Calculated properties

crystal	space group	system	functional	result
marcasite-type RuAs2	-	under an applied pressure of 2 GPa	DFT (PBEsol)	longest As bond length in the first coordination shell 2.487 Å; relative volume change -1.144 %
FeAs2	Pnnm, orthorhombic	uniaxially strained by -1.5% along [100]	DFT (PBEsol)	longest As bond length in the first coordination shell 2.489 Å; mean ε_trans 0.402 %